{"compound": "NiPtSn8 intermetallic", "space_group": "C222", "method": "r2SCAN", "D(E) averaged from about 0.2 eV below to about 0.2 eV above E_F [states/eV per atom]": 0.358}
{"compound": "SmIr3B (samarium iridium boride)", "space_group": "Pm-3m", "system": "+0.75% (001) biaxial strain", "method": "TM", "D(E) averaged from about 0.2 eV below to about 0.2 eV above E_F [states/eV per atom]": 1.686, "spin polarisation in the vicinity of the Fermi level [%]": 68.70, "highest spin moment of any atom [Bohr magnetons]": 5.084}
{"compound": "Pd2Pt6In", "space_group": "Imm2", "system": "+1.5% biaxial strain in the (100) plane", "method": "PBEsol", "D(E) averaged from about 0.2 eV below to about 0.2 eV above E_F [states/eV per atom]": 1.024, "strain energy E_s [meV per atom]": 4.079, "average in-plane stress (tensile positive) [GPa]": 2.673}
{"compound": "Ta5RuGe2 (tantalum ruthenium germanide)", "space_group": "P-4m2", "system": "cell parameters taken from V5RuGe2", "method": "optB88-vdW", "D(E) averaged from about 0.2 eV below to about 0.2 eV above E_F [states/eV per atom]": 0.322}
{"compound": "TiNi6Ga intermetallic", "space_group": "P4/mmm", "system": "+5.4% shear deformation between [100] and [001]", "method": "HSE12s", "D(E) averaged from about 0.2 eV below to about 0.2 eV above E_F [states/eV per atom]": 0.438, "strain energy E_s [meV per atom]": 12.68, "shear component of the stress tensor [GPa]": 6.827}
{"compound": "HfNiSi3 (hafnium nickel silicide)", "space_group": "P2/m", "system": "+0.8% (100) biaxial strain", "method": "PBEsol", "D(E) averaged from about 0.2 eV below to about 0.2 eV above E_F [states/eV per atom]": 0.193, "strain energy E_s [meV per atom]": 1.900, "average in-plane stress (tensile positive) [GPa]": 2.643}
{"compound": "LaAu2Cd2 intermetallic", "space_group": "I4/mmm", "system": "cell parameters taken from LaAu2Zn2", "method": "HSE06", "D(E) averaged from about 0.2 eV below to about 0.2 eV above E_F [states/eV per atom]": 0.505, "Hill shear modulus [GPa]": 22.21, "E_Hill [GPa]": 63.03, "stiffness matrix element C11 [GPa]": 133.4, "stiffness matrix element C12 [GPa]": 114.0, "stiffness matrix element C13 [GPa]": 135.7}
{"compound": "Zr2AuAl3 intermetallic", "space_group": "R-3m", "method": "MS2", "D(E) averaged from about 0.2 eV below to about 0.2 eV above E_F [states/eV per atom]": 0.683}
{"compound": "YNi2Pb intermetallic", "space_group": "P6_3/mmc", "system": "cell parameters taken from YNi2Ga", "method": "PBEsol", "D(E) averaged from about 0.2 eV below to about 0.2 eV above E_F [states/eV per atom]": 0.599}
{"compound": "HfNbW2Si2 (hafnium niobium tungsten silicide)", "space_group": "Amm2", "method": "HISS", "D(E) averaged from about 0.2 eV below to about 0.2 eV above E_F [states/eV per atom]": 0.323}
{"compound": "Ti2PdRh5 intermetallic", "space_group": "I4/mmm", "method": "LDA", "D(E) averaged from about 0.2 eV below to about 0.2 eV above E_F [states/eV per atom]": 0.832}
{"compound": "NbSn2", "space_group": "P6422", "method": "HSE06", "D(E) averaged from about 0.2 eV below to about 0.2 eV above E_F [states/eV per atom]": 0.434}
{"compound": "ScTa2Ga4 intermetallic", "space_group": "I4/mmm", "method": "PBEsol", "D(E) averaged from about 0.2 eV below to about 0.2 eV above E_F [states/eV per atom]": 0.390}
{"compound": "HfTiS2Se2", "space_group": "P-3m1", "system": "-0.5% (0001) biaxial strain", "method": "LDA", "D(E) averaged from about 0.2 eV below to about 0.2 eV above E_F [states/eV per atom]": 0.239}
{"compound": "V2Ru3Ir3 intermetallic", "space_group": "R-3m", "method": "HSE06", "remark": "doubtful: the k-mesh, or the interpolation on it, may be too coarse", "D(E) averaged from about 0.2 eV below to about 0.2 eV above E_F [states/eV per atom]": 0.645}
{"compound": "SrRhHgGa2 intermetallic", "space_group": "P4/mmm", "method": "WC", "D(E) averaged from about 0.2 eV below to about 0.2 eV above E_F [states/eV per atom]": 0.558}
{"compound": "Ti2Mo5 intermetallic", "space_group": "R-3m", "method": "r2SCAN", "D(E) averaged from about 0.2 eV below to about 0.2 eV above E_F [states/eV per atom]": 0.746}
{"compound": "Co3NiCu2", "space_group": "P4mm", "system": "+1% biaxial strain in the (001) plane", "method": "PBEsol", "D(E) averaged from about 0.2 eV below to about 0.2 eV above E_F [states/eV per atom]": 0.985, "spin polarisation in the vicinity of the Fermi level [%]": -66.64, "highest spin moment of any atom [Bohr magnetons]": 1.612, "strain energy E_s [meV per atom]": 1.388, "average in-plane stress (tensile positive) [GPa]": 2.074}
{"compound": "NiAgCu6", "space_group": "Pmm2", "system": "+1% biaxial strain in the (010) plane", "method": "r2SCAN", "D(E) averaged from about 0.2 eV below to about 0.2 eV above E_F [states/eV per atom]": 0.379, "strain energy E_s [meV per atom]": 2.249, "average in-plane stress (tensile positive) [GPa]": 2.847}
{"compound": "Mg2Cu intermetallic", "space_group": "P4/mmm", "method": "r2SCAN", "D(E) averaged from about 0.2 eV below to about 0.2 eV above E_F [states/eV per atom]": 0.364, "average v_F [10⁵ m/s]": 9.512, "ΔE relative to P-3m1 [meV per atom]": -75.34}
{"compound": "MoIr3 intermetallic", "space_group": "P6_3/mmc", "method": "r2SCAN", "D(E) averaged from about 0.2 eV below to about 0.2 eV above E_F [states/eV per atom]": 0.577}
{"compound": "Zr6In2N (zirconium indium nitride)", "space_group": "P4/mmm", "method": "LAK", "D(E) averaged from about 0.2 eV below to about 0.2 eV above E_F [states/eV per atom]": 0.905}
{"compound": "AgSn2Sb (silver tin antimonide)", "space_group": "R-3m", "system": "-1% (0001) biaxial strain", "method": "PBEsol", "D(E) averaged from about 0.2 eV below to about 0.2 eV above E_F [states/eV per atom]": 0.428, "average v_F [10⁵ m/s]": 9.536, "strain energy E_s [meV per atom]": 0.565, "average in-plane stress (tensile positive) [GPa]": -0.345}
{"compound": "SnTi3C2Se2", "space_group": "P3m1", "system": "at 2 GPa", "method": "N12", "D(E) averaged from about 0.2 eV below to about 0.2 eV above E_F [states/eV per atom]": 0.398}
{"compound": "Nb5Se4 (niobium selenide)", "space_group": "I4/m", "system": "+0.75% shear deformation between [001] and [100]", "method": "PBEsol", "D(E) averaged from about 0.2 eV below to about 0.2 eV above E_F [states/eV per atom]": 0.543, "strain energy E_s [meV per atom]": 0.254, "shear component of the stress tensor [GPa]": 0.586}
{"compound": "BaPdPO6", "space_group": "P312", "method": "r2SCAN", "remark": "doubtful: the average over energy may be far from the value at the Fermi level itself, and can even change the other way", "D(E) averaged from about 0.2 eV below to about 0.2 eV above E_F [states/eV per atom]": 0.547}
{"compound": "Ge2SiC", "space_group": "R-3m", "system": "at 1 GPa", "method": "MS0", "D(E) averaged from about 0.2 eV below to about 0.2 eV above E_F [states/eV per atom]": 0.158}
{"compound": "1T-Nb2CS2", "space_group": "P-3m1", "method": "optB86b-vdW", "D(E) averaged from about 0.2 eV below to about 0.2 eV above E_F [states/eV per atom]": 0.299}
{"compound": "AgI4 (silver iodide)", "space_group": "C2/m", "method": "LDA", "remark": "doubtful: the average over energy may be far from the value at the Fermi level itself, and can even change the other way", "D(E) averaged from about 0.2 eV below to about 0.2 eV above E_F [states/eV per atom]": 0.559}
{"compound": "RhPt8 intermetallic", "space_group": "I4/mmm", "system": "uniaxial strain ε = +1.5% along [001]", "method": "PBEsol", "D(E) averaged from about 0.2 eV below to about 0.2 eV above E_F [states/eV per atom]": 1.851, "strain energy E_s [meV per atom]": 1.930, "σ_uniaxial (tensile > 0) [GPa]": 2.701}
{"compound": "In4BaAs2", "space_group": "R-3m", "system": "on the lattice of Li4BaAs2", "method": "r2SCAN+rVV10", "D(E) averaged from about 0.2 eV below to about 0.2 eV above E_F [states/eV per atom]": 0.592}
{"compound": "Hf3Nb3Pt2 intermetallic", "space_group": "Pmm2", "method": "AM05", "D(E) averaged from about 0.2 eV below to about 0.2 eV above E_F [states/eV per atom]": 0.669}